Computed values

compound & space group & system & functional & result \\
\hline
MgCd2Te3 & Cc & - & MPB, on r2SCAN with the gap of HSE06 & minimum wavelength for anomalous GVD in a waveguide 910 nm \\
Sc₄Os₇Ge₆ & Im3̄m, No. 229 & - & Meep, on r2SCAN & extinction ratio of the wire grid at 365 nm 43.8 dB; wire-grid polarizer transmittance at 365 nm 62 % \\
rhombohedral LaGaO3 & R-3c & - & r²SCAN & phononic thermal conductivity κph parallel to the crystallographic a axis at 300 K from the BTE at the r2SCAN level 3.13 W m-1 K-1; b-axis κl at T = 300 K obtained by solving the BTE with the r²SCAN functional 3.13 W m-1 K-1; κL along c at 300 K (r2SCAN-BTE) 4.02 W m-1 K-1; MFP below which phonons contribute 50% of κ_lat at 300 K (r²SCAN, BTE) 2.8 nm; lattice contribution to the thermal conductivity at 300 K (directional average, single isotope per element, r2SCAN + BTE) 3.43 W m-1 K-1; Γ_4ph/Γ_total of heat-carrying phonons at 300 K (r2SCAN, BTE) 18.0 % \\
Cu2ZnSiTe3S & Cm & (221) surface & r2SCAN+rVV10 & surface energy 0.53 J/m² \\